DFT results

Cd6BeNiCr16S32 (Cm), (310) surface by r2SCAN (remark: may be polar) => surface energy σ 0.9 J/m^2
Y4CoPd3Sb4 (P-43m), (100) surface by r²SCAN+rVV10 => surface energy σ 1.3 J/m^2
orthorhombic dimanganese boride (012) (Fddd, orthorhombic) by r2SCAN => surface energy σ 2.6 J/m^2
kappa-carbide AlFe3C (111) by PBEsol => surface energy σ 2.8 J/m^2
KFeO2 (R3), (10-11) surface by r2SCAN (remark: may be polar) => surface energy σ 0.6 J/m^2
Pt4PdMn5 (30-1) (C2/m, monoclinic) by r2SCAN => surface energy σ 2.0 J/m^2
AlCu (100) (P213, cubic) by PBEsol => surface energy σ 1.1 J/m^2
Zr4O (041) (Cmce, orthorhombic) by r2SCAN => surface energy σ 1.8 J/m^2